Simulation summary

substrate-free ZrO2 film 5 cation layers thick, cut parallel to the (101) plane of the tetragonal P42/nmc crystal, hkl in the 3.6 × 3.6 × 5.2 Å cell setting, NH-for-O substitution at 4 per 45 Å² on each face
functional: r2SCAN+rVV10
remark: not checked against measurements; sensitive to the arrangement of H
mean bond length in cation layer 1 (counted from the face with the higher vacuum level): 2.146 Å
mean bond length in cation layer 2 (counted from the face with the higher vacuum level): 2.154 Å
mean bond length in cation layer 3 (counted from the face with the higher vacuum level): 2.141 Å
mean bond length in cation layer 4 (counted from the face with the higher vacuum level): 2.154 Å
mean bond length in cation layer 5 (counted from the face with the higher vacuum level): 2.145 Å

substitutional NO at the Se site in a freestanding InSe monolayer
functional: HSE
remark: the defect holds the carrier little better than the perfect sheet does; such values missed their lab check
transition level above valence band (+2/+1): -0.71 eV
transition level below conduction band (+2/+1): 2.97 eV
transition level relative to the vacuum level (+2/+1): -7.14 eV

intermediate of the gas-phase ligand exchange Pt(acac)2 + Al(CH3)2Cl → Pt(acac)Cl + Al(acac)(CH3)2, singlet, with both the old and the new bonds; acac: acetylacetonate
functional: ωB97M-V//ωB97X-D3(BJ)
remark: not checked against measurements
enthalpy at 298 K relative to the separated reactants: -86.8 kJ/mol

wet-etch acid hydrolysis of the Si-C bond of SiF3-CH2F by H3O⁺ in water (cluster model of a low-κ film as made or after plasma), with 3 extra explicit water molecules and 1 M etchant, via an associative route
functional: ωB97M-V/C-PCM//B3LYP-D4
remark: this method missed its lab check; the change with temperature is unreliable; probably too high, as the hydronium must stay beside the bond
log10 of the Eyring rate per bond in s⁻¹ (80 °C, 1 mol/L of etchant): -16.6
log10 of the Eyring rate per bond in s⁻¹ (160 °C, 1 mol/L of etchant): -13.2

F-terminated amorphous Al2O3 (7.2 F nm⁻²), F atom (bonded to C, and to Al of the surface) of intact adsorbed hexafluorobutadiene, adsorbate coverage of 0.90 per nm²
functional: r2SCAN ΔSCF on r2SCAN+rVV10 geometries
remark: its lab check passed, but had no case like this; one small patch, and a learned potential made the glass; the surface is metastable, as it has a lower form
core-level F 1s binding energy (from the vacuum level of the adsorbate-free surface, calibrated to one measured line): 694.74 eV

subsurface interstitial O under the Al/Co-terminated CoAl(110) surface, the most weakly bound atom of an adsorbed layer of 4.4 O atoms/nm² (3 per cell), with the others left on the surface, most stable site 2.15 to 4.3 Å deep
functional: rev-vdW-DF2
remark: magnetic, but relaxed without spin
height of O above the clean surface's top atoms: -2.28 Å
distance from O to the nearest Co: 1.87 Å
distance from O to the nearest Al: 1.88 Å
distance from O to the nearest other O of the layer: 3.87 Å
Bader charge of O: -1.58 e

amorphous Ga-Zn oxide (Ga:Zn = 2:1), Ga atom (neighbours O at 1.83, 1.88 and 1.90 Å; nearest metal Ga at 2.72 Å; 1.77 Å from the defect) with the most spin in its sphere at an O vacancy holding one H (charge 0; as H on metal; the missing O was bonded to 2 Ga and 2 Zn; nearest metals Ga at 1.8 Å, Ga at 2.0 Å, Zn at 2.1 Å, Zn at 2.7 Å and Zn at 2.8 Å)
functional: LAK on r2SCAN geometries
remark: not checked against measurements; a learned potential made the glass; the isotropic part lacks core polarization; this form is never the stable one in HSE06
isotropic ⁶⁹Ga hyperfine coupling: 3080 MHz
principal ⁶⁹Ga hyperfine value (smallest in size): 2998 MHz
principal ⁶⁹Ga hyperfine value (middle in size): 3000 MHz
principal ⁶⁹Ga hyperfine value (largest in size): 3241 MHz

wurtzite ZnO, clean (10-10) surface, ordered monolayer of the carboxylic acid C7HF5O2 (R-COOH → RCOO* + H*, R = pentafluorophenyl, H* on a surface anion), 1-molecule cell, 2.98 molecules/nm²
functional: BEEF-vdW on rev-vdW-DF2 geometries
remark: not checked against measurements
reaction energy per molecule (from the uncoated surface and the gas, negative if favourable): -2.60 eV

unsupported orthorhombic TiO2(100) film (α-PbO2 type, Pbcn, 6 cation layers), planes indexed using lattice constants 4.5, 5.5, 4.9 Å, after adsorption of 1 HF on each face of the 27 Å² cell
functional: r2SCAN+rVV10
remark: not checked against measurements; sensitive to the arrangement of H
magnitude of the difference between its faces' vacuum levels: 0.01 eV
change in ionisation energy from the bare film (from the bulk band edge, mean of both faces): 0.14 eV

transition state for the gas-phase protolysis reaction RuH(O)F3 + H2 → RuH2(O)F2 + HF, singlet reaction channel
functional: ωB97X-D3(BJ)
Ru-F distance (breaking bond): 2.07 Å
Ru-F Mayer bond order (breaking bond): 0.48
H-H distance (breaking bond): 0.92 Å
H-H Mayer bond order (breaking bond): 0.49
Ru-H distance (forming bond): 1.82 Å
Ru-H Mayer bond order (forming bond): 0.42

short-circuited Ni/PbZr0.5Ti0.5O3/Ni heterostructure (tetragonal P4mm film, all layers (001)-oriented), 16 cation planes thick, ending in (Zr,Ti)O2 below and PbO above, ordered alloy, fcc Ni strained to fit the film, single domain
functional: LDA on r2SCAN+rVV10 geometries
remark: not checked against measurements; an interface reacted
energy difference between the polarities (polarized up minus down): -0.18 J/m²

In2O3 in the amorphous state, one H2O molecule, guest in the most stable position of one cell, its centre 1 Å from the nearest atom of the empty glass, nearest guest–host pair H–O at 1.32 Å
functional: r2SCAN+rVV10
remark: not checked against measurements; a learned potential made the glass; bonds of the glass change; for the intact gas, which may also react with the glass
solution energy (from the free gas, negative if bound): -0.10 eV
zero-point correction to the solution energy: 0.09 eV

Zr(OH)3–OZr(OH)3 + H3O⁺(aq) (Zr–O acid hydrolysis, ZrO2 cluster model), microsolvated by 3 additional H2O, c(etchant) = 1 mol/L, bond hydrolysis
functional: PBE0-D3(BJ)/SMD//B3LYP-D4
remark: this method missed its lab check; the metal has fewer neighbors than in many solids, so may react far more easily than its film; the metal may hold too few waters; ωB97M-V's barriers on metals are below measured ones; forms with a further bridge, which can be much lower, were left out
Gibbs energy barrier at 25 °C (largest rise from the reactants or any minimum reached first): 44.2 kJ/mol

one adsorbed N atom on an W(100) substrate
functional: transition-state theory on RPBE with r2SCAN+rVV10's prefactor
remark: the same calculation in r2SCAN+rVV10 missed its lab check on barriers; probably depends on the cell's size
rate per path of hopping in the easiest direction (25 °C): 4900 s⁻¹
rate per path of hopping in the easiest direction (100 °C): 330000 s⁻¹
rate per path of hopping in the easiest direction (250 °C): 3.9e+07 s⁻¹
rate per path of hopping in the easiest direction (400 °C): 5.6e+08 s⁻¹

atomic I adsorbed on Ni/Si-terminated NiSi(111) precovered with 6.0 I per nm², 1.16 nm² cell
functional: rev-vdW-DF2
remark: this method missed its lab check on clean surfaces; the surface itself rearranges; the layer rearranges into a higher form than its reference, and a lower one may exist
adsorption energy (negative if bound): -1.56 eV
change in adsorption energy from the clean surface (positive if weaker): 1.24 eV

amorphous In-Ga-O with In:Ga = 1:5, O atom (bonded to 1 In and 2 Ga; 3.22 Å from the defect) at an O vacancy holding two H (charge +2; as one H on metal and a hydroxyl; the missing O was bonded to 1 In and 2 Ga; nearest metals Ga at 1.8 Å, Ga at 1.9 Å, In at 2.5 Å, Ga at 3.2 Å and Ga at 3.6 Å)
functional: LAK on r2SCAN geometries
remark: such values missed their lab check; a learned potential made the glass
quadrupole coupling C_Q of ¹⁷O: 4.66 MHz